Simulation summary

Compound & Space group & System & Functional & Result \\
\hline
AgSnP & R3m & - & PET-OMat-S+D3(BJ) (machine-learned potential) & elastic constant C44 1.60 GPa; Poisson's ratio (Hill average) 0.378 \\
LiAgS & F-43m & - & AM05 & elastic constant C44 24.54 GPa; Poisson's ratio (Hill average) 0.323; longitudinal speed of sound in a polycrystal 4.338 km/s; transverse speed of sound in a polycrystal 2.218 km/s; elastic Debye temperature 286.2 K \\
K$_2$Ca$_2$SbBi & P4mm & - & SevenNet-0 (machine-learned potential) & elastic constant C44 5.46 GPa; Poisson's ratio (Hill average) 0.325; longitudinal speed of sound in a polycrystal 2.736 km/s; transverse speed of sound in a polycrystal 1.395 km/s; elastic Debye temperature 135.2 K \\
Cd$_2$Hg$_3$STe$_4$ & R3m & - & PBEsol & elastic constant C44 12.54 GPa; Poisson's ratio (Hill average) 0.355; longitudinal speed of sound in a polycrystal 2.987 km/s; transverse speed of sound in a polycrystal 1.416 km/s; elastic Debye temperature 148.8 K \\
tetragonal BaTiN₂ & I4̄2d, #122 & - & PET-MAD-S 1.6 (machine-learned potential) & elastic constant C44 24.24 GPa; Poisson's ratio (Hill average) 0.376; longitudinal speed of sound in a polycrystal 5.134 km/s; transverse speed of sound in a polycrystal 2.292 km/s; elastic Debye temperature 299.5 K \\
TiAlB$_4$ & P6/mmm & superlattice with a 1 + 1 repeat & PET-MAD-S 1.6 (machine-learned potential) & elastic constant C44 43.00 GPa; Poisson's ratio (Hill average) 0.263; longitudinal speed of sound in a polycrystal 9.416 km/s; transverse speed of sound in a polycrystal 5.341 km/s; elastic Debye temperature 870.4 K \\
Ti2CuAl8 & P4/mmm & - & SevenNet-0 (machine-learned potential) & elastic constant C44 18.02 GPa; Poisson's ratio (Hill average) 0.400; longitudinal speed of sound in a polycrystal 5.730 km/s; transverse speed of sound in a polycrystal 2.343 km/s; elastic Debye temperature 315.6 K \\
Li$_2$SrCaBi$_2$ & P$\bar{3}$m1 & - & PET-MAD-S 1.6 (machine-learned potential) & elastic constant C44 25.22 GPa; Poisson's ratio (Hill average) 0.171; longitudinal speed of sound in a polycrystal 3.334 km/s; transverse speed of sound in a polycrystal 2.101 km/s; elastic Debye temperature 227.5 K \\
HfNbN$_2$ & P$\bar{3}$m1 & - & SevenNet-0 (machine-learned potential) & elastic constant C44 119.6 GPa; Poisson's ratio (Hill average) 0.345; longitudinal speed of sound in a polycrystal 6.309 km/s; transverse speed of sound in a polycrystal 3.068 km/s; elastic Debye temperature 456.7 K \\
Ta3TiMo2 & P4/mmm & - & EAM (force field) & elastic constant C44 94.92 GPa; Poisson's ratio (Hill average) 0.328; longitudinal speed of sound in a polycrystal 4.738 km/s; transverse speed of sound in a polycrystal 2.396 km/s; elastic Debye temperature 310.6 K \\
CdHg2ZnTe4 & R3m & - & PET-OMat-S (machine-learned potential) & elastic constant C44 13.54 GPa; Poisson's ratio (Hill average) 0.310; longitudinal speed of sound in a polycrystal 2.921 km/s; transverse speed of sound in a polycrystal 1.531 km/s; elastic Debye temperature 156.0 K \\
Ti$_3$GaN & P4/mbm & - & PET-OMat-S (machine-learned potential) & elastic constant C44 38.42 GPa; Poisson's ratio (Hill average) 0.332; longitudinal speed of sound in a polycrystal 6.571 km/s; transverse speed of sound in a polycrystal 3.293 km/s; elastic Debye temperature 457.8 K \\
AgIn$_2$AsTe$_2$ & I$\bar{4}$m2 & - & PBEsol & elastic constant C44 22.48 GPa; Poisson's ratio (Hill average) 0.342; longitudinal speed of sound in a polycrystal 3.461 km/s; transverse speed of sound in a polycrystal 1.697 km/s; elastic Debye temperature 180.0 K \\
Ag$_2$Cu$_2$TiTe$_4$ & I$\bar{4}$2m & - & MACE-MPA-0 (machine-learned potential) & elastic constant C44 16.80 GPa; Poisson's ratio (Hill average) 0.312; longitudinal speed of sound in a polycrystal 3.140 km/s; transverse speed of sound in a polycrystal 1.640 km/s; elastic Debye temperature 181.3 K \\
Mg$_2$SnGeS$_6$ & R3 & - & SevenNet-l3i5 (machine-learned potential) & elastic constant C44 19.82 GPa; Poisson's ratio (Hill average) 0.335; longitudinal speed of sound in a polycrystal 5.340 km/s; transverse speed of sound in a polycrystal 2.658 km/s; elastic Debye temperature 324.6 K \\
MgIn2GeO6 & R-3 & - & SevenNet-l3i5 (machine-learned potential) & elastic constant C44 61.84 GPa; Poisson's ratio (Hill average) 0.254; longitudinal speed of sound in a polycrystal 6.073 km/s; transverse speed of sound in a polycrystal 3.487 km/s; elastic Debye temperature 511.4 K \\
Nb$_2$AlN & R$\bar{3}$m & - & HSE06 & elastic constant C44 -19.09 GPa \\
NbZn$_2$ & P6/mmm & - & MACE-MPA-0 (machine-learned potential) & elastic constant C44 82.20 GPa; Poisson's ratio (Hill average) 0.276; longitudinal speed of sound in a polycrystal 5.325 km/s; transverse speed of sound in a polycrystal 2.963 km/s; elastic Debye temperature 396.1 K \\
CsTiO$_6$Br & P312 & - & MACE-MPA-0 (machine-learned potential) & elastic constant C44 1.07 GPa; Poisson's ratio (Hill average) 0.399; longitudinal speed of sound in a polycrystal 3.473 km/s; transverse speed of sound in a polycrystal 1.427 km/s; elastic Debye temperature 185.1 K \\
Ti$_4$AlN$_2$S & P$\bar{6}$m2 & - & MACE-MPA-0 (machine-learned potential) & elastic constant C44 123.6 GPa; Poisson's ratio (Hill average) 0.224; longitudinal speed of sound in a polycrystal 8.366 km/s; transverse speed of sound in a polycrystal 4.991 km/s; elastic Debye temperature 705.4 K \\
BaPt3P & P4mm & - & PET-MAD-S 1.6 (machine-learned potential) & elastic constant C44 52.37 GPa; Poisson's ratio (Hill average) 0.363; longitudinal speed of sound in a polycrystal 3.620 km/s; transverse speed of sound in a polycrystal 1.678 km/s; elastic Debye temperature 209.4 K \\
Mn2FeNi9 & P-3m1 & - & MACE-MPA-0 (machine-learned potential) & elastic constant C44 88.24 GPa; Poisson's ratio (Hill average) 0.286; longitudinal speed of sound in a polycrystal 6.290 km/s; transverse speed of sound in a polycrystal 3.445 km/s; elastic Debye temperature 509.2 K \\
CdIn$_2$PbO$_6$ & R3 & - & SevenNet-l3i5 (machine-learned potential) & elastic constant C44 40.97 GPa; Poisson's ratio (Hill average) 0.344; longitudinal speed of sound in a polycrystal 4.954 km/s; transverse speed of sound in a polycrystal 2.416 km/s; elastic Debye temperature 335.7 K \\
chalcopyrite BeSiP$_2$ & - & - & PET-OMAD-S (machine-learned potential) & elastic constant C44 78.41 GPa; Poisson's ratio (Hill average) 0.227; longitudinal speed of sound in a polycrystal 8.421 km/s; transverse speed of sound in a polycrystal 5.006 km/s; elastic Debye temperature 648.3 K \\